Simulation summary

1. amorphous phase of InGaZnO4 (3 K/ps quench), O atom (bonded to 2 In and 2 Zn; 3.41 Å from the defect) at interstitial H (charge +1; as a hydroxyl; nearest metals Zn at 2.4 Å, In at 2.6 Å, In at 2.7 Å, Zn at 2.9 Å and Zn at 3.0 Å): r²SCAN (remark: not checked against measurements; a learned potential made the glass; without the cell's charged background, about 0.2 eV higher per unit of positive charge; with the core hole its sign may differ) O 1s binding energy shift without final-state effects, relative to the O average in the defect-free film -0.01 eV, O 1s binding energy shift in the initial-state approximation, relative to the same atom without the defect 0.04 eV
2. bare tetragonal SrTiO3(001), SrO-ended, etch step CHF3(g) → CHF2 (on 1 O and 2 Sr) + F (on 4 Sr and 1 Ti) (CHF3 breaking its C-F bond), 1.21 nm² cell: r2SCAN+rVV10 (remark: not checked against measurements) E(product) − E(separated reactants) -3.21 eV
3. a-InWO_x (In:W = 14:1): TASK (remark: a learned potential made the glass; not checked against measurements; this method's gaps are too narrow, to judge by measurements on In-Ga-Zn oxides; larger cells give narrower gaps) calculated E_g with tail states 2.12 eV
4. the reaction Cu(hfac)(vtms)* → Cu(vtms)* + hfac* on Al-terminated θ-CuAl2(001) precovered with 5.5 CH3 per nm², 1.83 nm² cell, hfac: hexafluoroacetylacetonate, vtms: vinyltrimethylsilane, SiC5H12: r2SCAN+rVV10//rev-vdW-DF2 (remark: the same calculation in rev-vdW-DF2 missed its lab check on clean surfaces' barriers; the surface itself rearranges; the layer rearranges into a higher form than its reference, and a lower one may exist; it may split as it lands) reaction barrier measured from the adsorbed reactant 0.19 eV
5. amorphous indium gallium zinc oxide with an atomic ratio of In:Ga:Zn = 2:2:1, Ga atom (bonded to 5 O at 1.85 to 2.12 Å), pristine, quenched model 4: r²SCAN (remark: such values missed their lab check; a learned potential made the glass) C_Q (e²qQ/h) of ⁷¹Ga -13.8 MHz, EFG asymmetry parameter η 0.73
6. short-circuited SrRuO3/KNbO3/SrRuO3 (001) capacitor with a tetragonal P4mm film and RuO2-terminated electrodes, 17 cation layers, KO-terminated, cubic perovskite SrRuO3 strained to match the film, abrupt interfaces, single domain: PBEsol on r2SCAN+rVV10 geometries (remark: the same calculation in r2SCAN+rVV10 missed its lab check; sensitive to spin; a band edge may be pinned at the Fermi level; includes any change in the interface's bonding) electron barrier change ΔΦ_n upon polarization switching (away from the electrode minus toward it) 0.83 eV
7. diamond cubic Si, In_Si–Ga_Si, charge -1, spin 1/2, about C3v symmetry, nucleus: Si with 3 Si at 2.33 to 2.34 Å and 1 In at 2.52 Å, 4.2 Å from the atom with the most spin, mean of 3 alike: PBEsol on HSE06 geometries (remark: the isotropic part lacks core polarization) isotropic part of the ²⁹Si hyperfine tensor -5.40 MHz, ²⁹Si anisotropic hyperfine parameter b (with A∥ = a + 2b) -3.30 MHz
8. bare (-111) surface of the monoclinic polymorph of HfO2, ordered monolayer of the thiol C6H6S (R-SH → RS* + H*, R = phenyl, H* on a surface anion), 4.58 molecules per square nanometre, with 2 in the computational cell: rev-vdW-DF2 (remark: protons moved, so the layer isn't quite the equation's product) mean count of surface attachment bonds 1 per molecule, mean bond length between adsorbate S and surface Hf 2.69 angstrom